Simulation summary

Q: What does PBE+D3(BJ) give for IrTe$_{2}$ (space group C2/m, #12)?
A: The minimum Ir–neighbor distance d$_{min}$ is 2.600 Å.